DFT results

Crystal	Space group	Method	Remark	Result	experiment
Ba2CuTeO6	C2/m	HSE06+D3	the highest polar mode's	TO phonon at Γ 761 cm⁻¹	-
frankdicksonite (BaF2)	-	r2SCAN-L	-	TO phonon at Γ 183 cm⁻¹	zone-centre TO phonon 189 cm⁻¹ (fluorite, 298 K)
NdVO4	I41/amd	r2SCAN+D4	the highest polar mode's	TO phonon at Γ 817 cm⁻¹	-
zinc-blende GaP	-	DFT-LDA	-	TO phonon at Γ 365 cm⁻¹	zone-centre TO phonon 366 cm⁻¹ (table mostly at 300 K)
ZnTe	F-43m	RPBE	-	TO phonon at Γ 158 cm⁻¹	zone-centre TO phonon 22.3 meV (300 K)
rock-salt NaCl	Fm-3m	vdW-DF3-opt2	-	TO phonon at Γ 175 cm⁻¹	zone-centre TO phonon 165 cm⁻¹ (rock salt)
3C-AlN	-	rev-vdW-DF2	-	TO phonon at Γ 648 cm⁻¹	zone-centre TO phonon 655 cm⁻¹ (zincblende)
β-Mg2Si	-	r2SCAN+D3	-	TO phonon at Γ 294 cm⁻¹	zone-centre TO phonon 278 cm⁻¹ (infrared absorption maximum)
wolframite NiWO4	-	BLYP	the highest polar mode's	TO phonon at Γ 783 cm⁻¹	-
sylvite (KCl)	-	MS2	-	TO phonon at Γ 141 cm⁻¹	zone-centre TO phonon 142 cm⁻¹ (infrared reflectivity oscillator fit)
kyawthuite (BiSbO4)	-	r2SCANh	the highest polar mode's	TO phonon at Γ 723 cm⁻¹	-
WOCl4	I4	PBE0	the highest polar mode's	TO phonon at Γ 897 cm⁻¹	-
C	Fd-3m	HSE06+D3	-	TO phonon at Γ 1386 cm⁻¹; LO phonon at Γ 1386 cm⁻¹	zone-centre TO phonon 1330 cm⁻¹ (diamond, table mostly at 300 K), zone-centre LO phonon 1330 cm⁻¹ (diamond)
ZnCo2O4	Fd-3m	r2SCAN+D4	the highest polar mode's	TO phonon at Γ 670 cm⁻¹	-
LiV3O8	P2_1/m	HSE	the highest polar mode's	TO phonon at Γ 1097 cm⁻¹	-
CoTiO3	R-3	PBE0	the highest polar mode's	TO phonon at Γ 701 cm⁻¹	-